Calculated properties

hexagonal WSi2 [P6222] (-1.2% biaxial strain in the (0001) plane) was studied in PET-OMat-S (machine-learned potential), where its strain energy equals 4.516 meV per atom and its mean in-plane stress (negative in compression) equals -4.538 GPa.

GeSc2Se2Te2 [No. 119] (+1.6% (001) biaxial strain) was studied in GGA-PBEsol, where its strain energy equals 5.832 meV per atom and its mean in-plane stress (negative in compression) equals 2.392 GPa.

Within LDA, α-quartz SiO2 [P3121] (+3% biaxial strain in the (11-20) plane) is found to have a strain energy of 6.778 meV per atom and a mean in-plane stress (negative in compression) of 2.997 GPa.

perovskite rubidium manganese fluoride (under biaxial strain of +2% in the (001) plane, other dimensions fixed) was studied in CHGNet 0.3.0 (machine-learned potential), where its strain energy equals 5.273 meV per atom and its mean in-plane stress (negative in compression) equals 2.318 GPa.

Within GFN1-xTB (tight binding), alpha-gallium oxide (-2% (0001) biaxial strain) is found to have a strain energy of 7.991 meV per atom and a mean in-plane stress (negative in compression) of -6.326 GPa.

Within Tersoff (force field), ordered Ge0.875Si0.125 [No. 25] (under biaxial strain of +3% in the (100) plane, other dimensions fixed) is found to have a strain energy of 22.82 meV per atom and a mean in-plane stress (negative in compression) of 5.124 GPa.

AlIn2P2As [No. 8] (-2% [010] uniaxial strain) was studied in LDA, where its strain energy equals 3.008 meV per atom and its uniaxial tensile stress (negative in compression) equals -2.015 GPa.

Ca3SiSe [No. 74] (-2% (001) biaxial strain) was studied in MACE-MPA-0+D3(BJ) (machine-learned potential), where its strain energy equals 3.286 meV per atom and its mean in-plane stress (negative in compression) equals -0.951 GPa.

Within GGA-PBE, ZnCu2O4 [No. 141] (under biaxial strain of +2% in the (110) plane, other dimensions fixed) is found to have a strain energy of 2.898 meV per atom and a mean in-plane stress (negative in compression) of 2.790 GPa.

gamma-Si3N4 [Fd-3m] (+1% biaxial strain in the (001) plane, other dimensions held) was studied in GGA-PBEsol (remark: doubtful), where its strain energy equals 3.599 meV per atom.

GeSi2 [No. 12] (+3% strain along [100], no Poisson relaxation) was studied in SevenNet-l3i5 (machine-learned potential), where its strain energy equals 7.675 meV per atom and its uniaxial tensile stress (negative in compression) equals 3.739 GPa.

Within GGA-PBEsol, Ga2S2Se [No. 44] (+2.4% (100) biaxial strain) is found to have a strain energy of 5.030 meV per atom and a mean in-plane stress (negative in compression) of 1.583 GPa.